Computed values

Q: What does r2SCAN with HSE06 band edges give for the Sb(Ge) defect in Cd2GeSiP4 in I-4, no. 82?
A: The emission bandwidth at room temperature for hole capture by a center of charge 0 is 0.29 eV.

Task: estimate the r2SCAN+rVV10 with HSE06 band edges result for the Sn(Bi) defect in GaBi3S6 in Cmc21, no. 36 (crystallographic site 8b, atomic coordinates (0.19, 0.4, 0.07)).
Answer: photoluminescence linewidth at room temperature for recombination of a conduction-band electron with the defect in charge state 0 0.34 eV

Q: What does r2SCAN+rVV10 with HSE06 band edges give for the Vac(Sr) defect in Sr5SeS4 in C2/m, no. 12 (crystallographic site 2a located at 0, 0, 0)?
A: The photoluminescence linewidth at room temperature for recombination of a conduction-band electron with the defect in charge state -1 is 0.38 eV.

Task: estimate the r2SCAN+rVV10 with HSE06 band edges result for Nb vacancy in LiNb6Cl19 in Pmma (site 4j at 0.19 0.5 0.28) (remark: further charges may be stable).
Answer: emission bandwidth at room temperature for hole capture by a center of charge -1 0.21 eV